HSE gives SrRh2GeP in I4mm, tetragonal an energy of formation of -1.02 eV per atom.